NaBaCu<sub>2</sub>Sb<sub>2</sub> (No. 164) by r2SCAN+rVV10 -> G 24 GPa, Young's modulus of elasticity 59 GPa